orthorhombic Zn2PN3 (Cmc2_1, orthorhombic), single point on the r2SCAN geometry / DD-r2SCANH with spin-orbit coupling / calculated least direct gap: 5.56 eV